{"compound": "HCN(ads) → CH(ads) + N(ads) on Al-terminated D023-ZrAl3(110)", "method": "rev-vdW-DF2", "transition-state C–N bond length for the bond being broken [Å]": 2.01, "magnitude of the imaginary vibrational wavenumber at the saddle point, slab kept rigid [1/cm]": 392, "net adsorbate charge at the transition state from Bader analysis [e]": -3.10, "ZPVE correction to the forward barrier height [eV]": -0.05}
{"compound": "splitting of CH3N(CH)CHCH* into CH3NCH* + C2H2* on the mixed cobalt/silicon-terminated CoSi2(110) surface", "method": "rev-vdW-DF2", "transition-state C–N bond length for the bond being broken [Å]": 1.92, "magnitude of the imaginary vibrational wavenumber at the saddle point, slab kept rigid [1/cm]": 411, "net adsorbate charge at the transition state from Bader analysis [e]": -2.50, "ZPVE correction to the forward barrier height [eV]": -0.10}
{"compound": "dissociation of adsorbed CH2NH into adsorbed CH2 and NH on the Al-terminated NiAl(100) surface", "method": "rev-vdW-DF2", "transition-state C–N bond length for the bond being broken [Å]": 2.44, "magnitude of the imaginary vibrational wavenumber at the saddle point, slab kept rigid [1/cm]": 354, "net adsorbate charge at the transition state from Bader analysis [e]": -2.10, "ZPVE correction to the forward barrier height [eV]": -0.15}
{"compound": "reaction iPr-amd* → CH3CH(CH3)NCCH3* + CH3CH(CH3)N* on Al/Cu-terminated θ-CuAl2(101)", "system": "iPr-amd: N,N'-diisopropylacetamidinate", "method": "rev-vdW-DF2", "transition-state C–N bond length for the bond being broken [Å]": 1.93, "magnitude of the imaginary vibrational wavenumber at the saddle point, slab kept rigid [1/cm]": 312, "net adsorbate charge at the transition state from Bader analysis [e]": -2.03, "ZPVE correction to the forward barrier height [eV]": -0.09}